| formula | symmetry | method | result |
|---|---|---|---|
| tetragonal RhPt2Al3 | P4/mmm | r²SCAN | real relative permittivity (n² − k²) at 633 nm -4.6; Im(ε) at 633 nm 7.6 |
| triclinic Cs2Cu(SeO4)2 | P-1 | HSE06 | size of the largest magnetic moment inside any copper atomic sphere 0.75 μ_B |